When heavily doped SiGe (F-43m) with 1.56% substitution of Si by Zn ([Zn] = 3.7×10²⁰ cm⁻³) (chemically ordered alloy, periodic neutral impurities, r2SCAN lattice of the undoped host, spin-orbit coupling neglected) is calculated with DFT (r2SCAN) (remark: the same calculation in HSE06 missed its lab check), the theoretical band-gap change ΔEg for jellium hole doping of the pure host to the same carrier concentration is 0.016 eV, the optical effective mass of the undoped host with the same number of holes in a jellium background is 0.318 m0 and the unscreened plasma frequency ħω_p (undoped host, same hole density, compensating jellium) is 1.78 eV.
When 2H-stacked MoS₂ (P63/mmc) in which antimony substitutes for 1% of the sulfur atoms (impurity density 3.7×10²⁰ cm⁻³) (layered crystal in bulk form, neutral dopant superlattice, r2SCAN+rVV10 cell parameters of the undoped host, SOC excluded) is calculated with TASK on r2SCAN+rVV10 geometries (remark: the same calculation in HSE06 missed its lab check; the band edge that is followed isn't the host's outermost in this method), the theoretical band-gap change ΔEg for jellium hole doping of the pure host to the same carrier concentration is 0.003 eV.
We ran LAK on r2SCAN geometries on anatase TiO₂ (I41/amd) with W/(W+Ti) = 6.25% (1.8×10²¹ cm⁻³) (neutral dopants on a regular lattice, r2SCAN cell of the dopant-free crystal, SOC off) (remark: the same calculation in HSE06 missed its lab check) and found that its theoretical band-gap change ΔEg for jellium electron doping of the pure host to the same carrier concentration is 0.173 eV, its m*_opt (undoped host + jellium, same electron concentration) is 1.53 m0 and its Drude plasma frequency of the pristine host with the same electron concentration and a uniform compensating background is 1.82 eV.
When Cl-doped wurtzite CdSe (P6₃mc) with Cl on 2.78% of the Se sites (4.9×10²⁰ cm⁻³) (periodically repeated neutral impurity, at the pure host's r2SCAN+rVV10 lattice constants, SOC not included) is calculated with LAK on r2SCAN geometries (remark: the same calculation in HSE06 missed its lab check), the theoretical band-gap change ΔEg for jellium electron doping of the pure host to the same carrier concentration is -0.003 eV, the absorption-edge blueshift for the pristine host with as many added electrons and a uniform compensating background is 1.157 eV, the m*_opt (undoped host + jellium, same electron concentration) is 0.337 m0 and the Drude plasma frequency of the pristine host with the same electron concentration and a uniform compensating background is 1.41 eV.